Calculated properties

At the GAM level, Pb_{Ti} in monoclinic Ti2VO5 (space group C2/c) (substituted fraction x = 1/8) shows a net spin moment of the cell of 10 μB and a largest spin moment on one atom of 2.214 μB.